Compound & Symmetry & System & Functional & Remark & Result \\
\hline
amorphous In-Ga oxide (In:Ga = 3:1) & - & In atom (with a share of the trapped electrons; neighbours O at 2.19, 2.20, 2.27, 2.42 and 2.44 Å; nearest metal In at 2.97 Å; 2.66 Å from the defect) at interstitial H (charge -1; as a hydroxyl; nearest metals In at 2.5 Å, In at 2.7 Å, In at 2.7 Å, In at 2.7 Å and In at 2.8 Å) & LAK ΔSCF on r2SCAN geometries & not checked against measurements; a learned potential made the glass; it may ionize in a larger cell; metals trap two of the electrons, and in HSE06 such forms are almost never as stable as charge +1; without the cell's charged background, about 0.2 eV higher per unit of positive charge & indium 3d core-level binding energy minus its mean value in the film without defects -0.61 eV \\
thermal ALD of TaN on N-terminated ε-TaN(10-11) from TaF5, then NH3, then H2 & - & doses: 10 Pa for 2 s then 100 Pa for 10 s then 100 Pa for 10 s, with 5 s purges & a mean-field microkinetic model on r2SCAN+rVV10//rev-vdW-DF2 (worse than guessing on published processes) & this model missed its lab check; the model lacks some of a nitride's states, so a lack of growth may be false; no growth of TaN; that may be false, as this functional puts deposition too far uphill & net areal density of N atoms added per cycle at 200 °C 0.00 atoms/nm²; net areal density of Ta atoms added per cycle at 200 °C 0.00 atoms/nm²; net areal density of N atoms added per cycle at 300 °C 0.015 atoms/nm²; net areal density of Ta atoms added per cycle at 300 °C 0.010 atoms/nm² \\
dissociation of adsorbed Rh(CH$_2$CHCH$_2$)$_3$ into adsorbed Rh(CH$_2$CHCH$_2$)$_2$(CH$_2$CHCH) and H on Rh(211) & - & - & optB88-vdW//rev-vdW-DF2 & the same calculation in rev-vdW-DF2 missed its lab check; it probably has a faster way to split & transition-state energy relative to the adsorbed reactant 0.54 eV; transition-state energy relative to the gas-phase reactant -3.62 eV \\
amorphous oxide of In and Zn in the atomic ratio 1:2 & - & O atom (bonded to 2 In and 1 Zn; 2.31 Å from the defect) at an O vacancy (charge +2; the missing O was bonded to 1 In and 3 Zn; nearest metals In at 2.3 Å, Zn at 2.4 Å, Zn at 2.5 Å, Zn at 2.7 Å and Zn at 3.3 Å) & r²SCAN & such values missed their lab check; a learned potential made the glass & ¹⁷O quadrupole coupling C_Q (eQV_zz/h) 4.81 MHz; asymmetry parameter of the nuclear quadrupole interaction 0.72 \\
F_O defect in a-In-Ga-O (In/Ga = 1/1) & - & O site, pre-defect bonds 1.90/1.92 Å to Ga and 2.24 Å to In, E$_F$ = E$_C$, vs. ½F$_2$ and ½O$_2$ & HSE06 & a learned potential made the glass; not checked against measurements; one site in one model; may include the glass's own relaxation & formation energy of the defect in the +1 charge state -0.82 eV; formation energy of the defect in the -1 charge state 0.56 eV \\
OH-terminated α-Al$_2$O$_3$(0001) with a bridging-OH coverage of 15.3 per nm² & - & reaction O-H* + InMe3 → O-InMe2* + CH4 (first ligand exchange), A = 1.37 nm² per surface cell & r2SCAN+rVV10 & - & d(H–C) at the TS (bond formed) 1.48 Å; d(In–O) at the TS (bond formed) 2.32 Å; TS bond length of the O–H bond that is cleaved 1.18 Å; TS bond length of the In–C bond that is cleaved 2.47 Å; ν$_i$(TS), lower bound 1183 cm^-1 \\
α-quartz SiO2 & P3221 & Al on Si's site next to As on Si's site, charge 0, atom: Al with 4 O at 1.71 to 1.81 Å, part of the defect & PBEsol ΔSCF on r2SCAN geometries & such values missed their lab check, which had only other elements & Al 2p core-level binding energy shift relative to substitutional Al on the Si site in charge state -1 1.27 eV \\
Si(110) with H termination away from the reaction site & - & reaction GeH3* + H* → GeH2* + H2(g) (elimination from an adsorbed fragment; the group's H leaves with the other site's H) at two bonded surface atoms (Si-GeH3 and Si-H), A = 1.25 nm² per surface cell & r2SCAN+rVV10 & not checked against measurements; may be too high, as the path was followed without spin; the path's product lies well above the lowest & reverse barrier from the adsorbed products 0.11 eV \\